[r2SCAN] Be₂Os₃Ru₂Ti₃ (#166): volume = 13 Å^3/atom